Calculated properties

[HSE] AgAlP₂Se₃S₃ (space group P3̄, #147): calculated least direct gap = 2.56 eV, density = 3.54 g/cm³, energy above competing phases = 15 meV/atom